Q: What does CCSD(T)//ωB97M-V give for the gas-phase reaction La(OMe)3 + NH3 → La(NH2)(OMe)2 + MeOH (remark: not checked against measurements; the saddle lies below the separated products; the reactants first form a complex; the barrier from the reactants' complex may be much higher)?
A: The one-step activation enthalpy at 298 K relative to the separated reactants is -12.2 kJ mol⁻¹.

Task: estimate the RPBE//rev-vdW-DF2 result for tetragonal Ir₃Si [I4/mcm].
Answer: ΔH_f -0.37 eV/atom
In experiments on Ir3Si (I4/mcm), the formation enthalpy is -36.7 kcal/mol (298 K).

Q: What does DFT-r2SCAN give for a Zn atom (bonded to 4 O; 2.87 Å from the defect) at interstitial H (charge -1; as H on metal; nearest metals Zn at 1.6 Å, Zn at 1.7 Å, Zn at 2.9 Å, Ga at 3.2 Å and In at 3.5 Å) in amorphous phase of In-Ga-Zn-O with 1:1:4 cation stoichiometry (remark: such values missed their lab check; a learned potential made the glass; usually not the lowest form at this charge; includes a lasting rearrangement of the glass)?
A: The C_Q (e²qQ/h) of ⁶⁷Zn is -34.5 MHz and the asymmetry parameter of the nuclear quadrupole interaction is 0.49.

Task: estimate the optB88-vdW//rev-vdW-DF2 result for the MoOI₂ adsorbate on Mo(110) (remark: the same calculation in rev-vdW-DF2 missed its lab check; some starts fell apart, so it may be short-lived).
Answer: adsorption energy ΔE_ads (exothermic negative) -6.12 eV and formation energy relative to Mo(s), HI(g), H₂O(g) and H₂(g) -5.46 eV

Task: estimate the r2SCAN+rVV10 result for tetragonal (P42/nmc) Hf₀.₅Zr₀.₅O₂:Y with Y at a cation-site fraction of 12.5% and compensating V_O at an O-site fraction of 3.12% (clamped to the polar phase's (111) plane at 0% biaxial strain, in its own lowest orientation, one quasi-random Hf14Zr14Y4O62 cell) (remark: the tetragonal cell is distorted, and is tetragonal only on average).
Answer: CN_eff(O) 3.5 and average length of bonds to O 2.163 angstrom

Task: estimate the HSE06 ΔSCF on r2SCAN geometries result for an In atom (with a share of the trapped electrons; neighbours O at 2.16, 2.21, 2.29 and 2.62 Å; nearest metal Zn at 3.09 Å; 3.19 Å from the defect) at an O vacancy holding one H (charge -1; as H on metal; the missing O was bonded to 1 In, 1 Ga and 1 Zn; nearest metals Ga at 1.7 Å, Zn at 1.9 Å, Zn at 2.9 Å, In at 3.2 Å and In at 3.6 Å) in low-density amorphous structure of InGaZnO₄ at 5.24 grams per cubic centimetre (remark: not checked against measurements; a learned potential made the glass; it may ionize in a larger cell; metals trap two of the electrons, and in HSE06 such forms are almost never as stable as charge +1; without the cell's charged background, about 0.2 eV higher per unit of positive charge).
Answer: In 3d core-level shift (CLS) from the mean In binding energy in the pristine film -1.45 eV

Q: What does binary-encounter-Bethe (BEB) theory on Hartree-Fock orbitals with an ωB97M-V threshold give for gaseous LuBr3 (name: lutetium tribromide) (remark: not checked against measurements; Hartree-Fock's electronic state may differ from DFT's)?
A: The total electron impact ionisation cross-section at 12 eV is 0.319 Å², the total electron impact ionisation cross-section at 15 eV is 3.10 Å², the total electron impact ionisation cross-section at 20 eV is 7.14 Å², the total electron impact ionisation cross-section at 30 eV is 11.6 Å², the total electron impact ionisation cross-section at 50 eV is 14.7 Å² and the total electron impact ionisation cross-section at 70 eV is 15.0 Å².

Q: What does transition-state theory on optB88-vdW//r2SCAN+rVV10 give for the reaction [C4H9S]* + Ru(tmm)(CO)3 → [C4H9S]Ru(tmm)(CO)2* + CO (Ru(tmm)(CO)3 = tricarbonyl(trimethylenemethane)ruthenium) at a full inhibitor layer of butanethiol (bound by BuSH + OH* → C4H9S* + H2O; 2.7 per nm²) on amorphous TiO2 with 4.1 OH per nm² (1.46 nm² cell, gas at 10 Pa) (remark: not checked against measurements; from a constrained structure, not a true saddle; one patch of a glass that a learned potential made; with estimated vibrations)?
A: The Arrhenius activation energy E_a with the adsorbed state as initial state, T = 250 °C is 1.41 eV, the log10 of the first-order rate constant for reaction of the adsorbed species, in s⁻¹, at 250 °C is -0.9, the log10(k_rev/s⁻¹) at 250 °C is 10.1 and the log10 of the reactive uptake coefficient at 250 °C is -10.4.

Task: estimate the r2SCAN+rVV10 result for the band of the Si-H stretch of SiH3 bonded to Ge (one mode per cell) at the reacting site before the step SiH3* → SiH* + H2(g) (at two bonded surface atoms (Ge-SiH3 and Ge-H)) on otherwise H-covered Si(110) (1.3 nm² cell).
Answer: mean length of the bonds involved in the stretch 1.479 angstrom and bond-parallel Cartesian force constant k_∥ between the two bonded atoms 17.1 eV/Å²

Task: estimate the rev-vdW-DF2 result for the reaction CH₃OH* + Cl* → CH₃O* + HCl* on the Ir(111) surface.
Answer: d_TS(O-H), breaking bond 3.49 angstrom, forming H-Cl bond distance at the TS 1.31 angstrom, imaginary frequency of the transition state (magnitude, rigid slab) 140 cm^-1, q_ads(TS), net Bader charge -0.27 e and zero-point vibrational energy correction to the forward reaction barrier -0.17 eV

Q: What does r2SCAN ΔSCF on HSE06 geometries give for an O atom (bonded to 2 Si at 1.57 to 1.81 Å with an angle of 153°; 0.0 Å from the defect's centre; 3.1 Å into the amorphous SiO2 from the interface) at an O dangling bond (backed by one Si) (charge -1; 3.1 Å into the amorphous SiO2 from the interface) in a stack of SiO2 on Si(001) (model 4) (remark: atoms' shifts narrowly missed their lab check; one small model of the interface)?
A: The O 1s XPS peak shift toward higher binding energy from the average position inside the amorphous SiO₂ before the defect is introduced is -2.50 eV.

Task: estimate the r2SCAN+rVV10 result for layered hexagonal (held flat) Al0.75Sc0.25N with compensating vacancies on 4.17% of the cation sites and compensating vacancies on 4.17% of the N sites (stress-free, one quasi-random Al34Sc12N46 cell).
Answer: average QTAIM atomic charge of Al 2.51 e, average QTAIM atomic charge of Sc 1.87 e and average QTAIM atomic charge of N -2.34 e

Task: estimate the DFT-HSE06 result for baddeleyite-type (P21/c) Hf₀.₅Zr₀.₅O₂ with Ge substituting 3.12% of the cations and uncompensated vacancies on 1.56% of the O sites (stress-free, one quasi-random Zr16Hf15GeO63 cell) (remark: not checked against measurements).
Answer: shortest cell edge in the pseudocubic setting 5.134 angstrom, intermediate pseudocubic lattice parameter 5.196 angstrom and longest pseudocubic lattice parameter 5.317 angstrom

Q: What does DFT-r2SCAN give for a Ga atom (bonded to 4 O; 3.02 Å from the defect) at an O vacancy holding one H (charge +1; as H on metal; the missing O was bonded to 2 Ga and 2 Zn; nearest metals Ga at 1.9 Å, Zn at 2.1 Å, Zn at 2.5 Å, Ga at 3.0 Å and Zn at 3.1 Å) in amorphous phase of In-Ga-Zn-O with 1:3:6 cation stoichiometry (remark: such values missed their lab check; a learned potential made the glass)?
A: The ⁷¹Ga QCC (C_Q) is 21.7 MHz and the asymmetry parameter of the nuclear quadrupole interaction is 0.62.

Task: estimate the rev-vdW-DF2 result for I atom adsorbed on the Ni(111) surface (remark: this method missed its lab check on binding energies).
Answer: G_ads (harmonic), 10 Pa, 200 °C -2.19 eV, G_ads (harmonic), 10 Pa, 300 °C -1.99 eV and G_ads (harmonic), 10 Pa, 400 °C -1.78 eV

Task: estimate the harmonic transition-state theory on r2SCAN+rVV10//rev-vdW-DF2 result for the elementary step SiH₃OCH₃* + * → CH₃O* + SiH₃* on Si-terminated NbSi₂(10-12) (remark: the same calculation in rev-vdW-DF2 missed its lab check on barriers; the barrier may be too low, as DFT didn't follow the whole path).
Answer: log10 k_fwd (s⁻¹) at 200 °C 10.8, log10 k_fwd (s⁻¹) at 300 °C 11.2, log10 k_fwd (s⁻¹) at 400 °C 11.6, log10 k_b (s⁻¹ per site, unit coverages) at 300 °C 5.8 and log₁₀ of the surface reaction probability per collision from the gas phase at 300 °C 0.0

Task: estimate the binary-encounter-Bethe (BEB) theory on Hartree-Fock orbitals with an ωB97M-V threshold result for gaseous Ga(NHMe) (name: (methylamido)gallium) (remark: not checked against measurements).
Answer: electron-impact ionization rate constant (Maxwellian EEDF, T_e = 2 eV) 5.2e-16 m³/s, electron-impact ionization rate constant (Maxwellian EEDF, T_e = 3 eV) 3.1e-15 m³/s, electron-impact ionization rate constant (Maxwellian EEDF, T_e = 5 eV) 1.6e-14 m³/s and electron-impact ionization rate constant (Maxwellian EEDF, T_e = 10 eV) 6.9e-14 m³/s

Task: estimate the r2SCAN with spin–orbit coupling result for NaIrO3 [Cmcm] (r2SCAN structure, axes a < c < b).
Answer: Sharvin conductance per unit area through the (001) plane 0.301 ×10¹⁵ S/m², Sharvin conductance per unit area through the (100) plane 0.505 ×10¹⁵ S/m², Sharvin conductance per unit area through the (010) plane 0.0411 ×10¹⁵ S/m², Sharvin conductance per unit area through the (110) plane 0.484 ×10¹⁵ S/m², Sharvin conductance per unit area through the (101) plane 0.496 ×10¹⁵ S/m² and Sharvin conductance per unit area through the (011) plane 0.250 ×10¹⁵ S/m²

Task: estimate the DFT (LDA) result for Si-doped wurtzite Al₀.₇₅Sc₀.₂₅N with Si on 6.25% of cation sites and charge-compensating vacancies on 2.08% of cation sites ((0001) film at -1% biaxial strain, one quasi-random Al32Sc12Si3N48 cell, single domain) (remark: not checked against measurements).
Answer: C11 328 GPa, C12 159 GPa, C13 126 GPa, C33 248 GPa and C44 91 GPa

Task: estimate the r2SCAN+rVV10 result for the reaction SiHCl(g) → SiHCl* (addition to dangling bonds; the Si atom bridges the two sites) at the two atoms of one dimer (bare Ge and bare Ge) on 2×1-reconstructed Si(001), otherwise H-terminated (2.36 nm² cell) (remark: this method missed its lab check on barriers; a barrierless path may exist; other bonds change too).
Answer: reverse activation energy 0.31 eV

Task: estimate the DFT-HSE06 result for Zn on Ge's site in free-standing monolayer GeSe (puckered) (remark: not checked against measurements).
Answer: formation energy when neutral (from hcp Zn and diamond-structure Ge) -0.75 eV

Task: estimate the ωB97M-V//ωB97X-D3(BJ) result for gaseous RuO2(NH2O)(OH).
Answer: ΔE(singlet → triplet) 40.3 kJ mol⁻¹

Q: What does r2SCAN+rVV10//rev-vdW-DF2 give for the reaction Ti(N(CH3)2)2(C2H4)Cl* → Ti(N(CH3)2)2Cl* + C2H4* on Al-terminated Al3Ti(110) (remark: the same calculation in rev-vdW-DF2 missed its lab check; DFT didn't follow the whole path)?
A: The E_a from the adsorbed reactant is 0.62 eV.

Task: estimate the harmonic transition-state theory on r2SCAN+rVV10//rev-vdW-DF2 result for the reaction Cu(hfac)(cod)* → Cu(cod)* + hfac* on Cu(111) (cod: 1,5-cyclooctadiene, hfac: hexafluoroacetylacetonate) (remark: the same calculation in rev-vdW-DF2 missed its lab check on barriers; no saddle was found on the path).
Answer: log10 k_fwd (s⁻¹) at 200 °C 13.0, log10 k_fwd (s⁻¹) at 300 °C 13.1, log10 k_fwd (s⁻¹) at 400 °C 13.1 and log₁₀ of the surface reaction probability per collision from the gas phase at 300 °C 0.0